First-principles data

## the reaction CH3NH* → CH3* + NH* on Ru(10-11)
r2SCAN+rVV10//rev-vdW-DF2 results
remark: the same calculation in rev-vdW-DF2 missed its lab check
activation barrier from the adsorbed reactant: 1.25 eV

## surface reaction CH3CH_ads → CH3C_ads + H_ads on single-crystal Mo(111)
optB88-vdW//rev-vdW-DF2 results
remark: the same calculation in rev-vdW-DF2 missed its lab check
activation barrier from the adsorbed reactant: 0.34 eV